| Compound | Space group | System | Functional | Result |
|---|---|---|---|---|
| SnCSi | Imm2 | -1.2% biaxial strain in the (001) plane | r2SCAN meta-GGA | maximum first-shell C–neighbour separation r_max 2.221 angstrom; (001) out-of-plane strain 1.047 % |
| SiC | Pnnm | - | r2SCAN meta-GGA | maximum first-shell C–neighbour separation r_max 1.610 angstrom |